[DFT-PBEsol] SiSn [Cm]: formation energy = 0.3 eV atom⁻¹
[DFT-PBEsol] InGaAl2N3Sb [Pm], on the lattice of InGaAl2N3As: mean nearest-neighbour distance = 2.037 Å, average nearest-neighbor distance at the 4-coordinate Sb site = 2.555 Å